With HSE06, we obtain for hexagonal K6AsBi (space group P-6m2) a volume of 41.6 Å^3/atom. With LDA, we obtain for a (001) film of CaRuO3 (about 8 Å thick) a work function of 4.43 eV. With HSE03+SOC, we obtain for a sheet of WReSSe3 (space group Pmn21) (2 layers) a computed electronic band gap of 0.00 eV. With rigid-ion Morse (force field), we obtain for the (001) orthorhombic strontium orthosilicate surface (space group Fddd) (slab thickness = 12.9 Å) a γ_surf of 0.82 J/m^2. With LDA, we obtain for tetragonal ordered In0.5Al0.5S (space group I4/mcm) a D(E) averaged from about 0.4 eV below to about 0.4 eV above EF of 0.107 states/eV per atom. With HSE06, we obtain for a neutral sulfur-on-manganese antisite defect in tetragonal Mn2LaBaS5 (space group P4/mmm) (36-atom cell, chemical potentials of the pure elements) (remark: not the ground state; doubtful: it includes the strain energy of another functional's geometry) a formation energy of 4.87 eV. With LDA, we obtain for the (110) tetragonal InV2 surface (space group I4/mmm) (slab thickness = 4.5 Å) a work function of 4.77 eV. With LAK, we obtain for a neutral vacant nickel site (site 1 of 2) in triclinic NiAgSO4F (space group P-1) (32-atom cell, chemical potentials of the pure elements) (remark: doubtful: it includes the strain energy of another functional's geometry) a formation energy of 5.02 eV. Calculations on tetragonal NbTiY2Ge2 (space group P-4m2) with TM yield a D(E) averaged from about 0.4 eV below to about 0.4 eV above EF of 0.814 states/eV per atom. Calculations on a cadmium-for-gallium substitution (site 1 of 4) in monoclinic Ga6P5Sb (space group Cm) (1 out of 18) with r2SCAN+rVV10 yield a substitutional energy of 1.20 eV. Calculations on the (10-10) trigonal NiCo5Fe6 surface (space group P-3m1) (slab thickness = 6.9 Å) with PBEsol yield a magnetization M of 2.17 μ_B/atom. Calculations on a 2D slab of trigonal MnCa2I6 (space group P-31m) (layer count 2) with HSE06 yield an ionisation energy of 6.98 eV.